NbTaSb2O10 (space group Amm2, no. 38) was studied in WC, where its mean atomic volume equals 16.9 A^3/atom.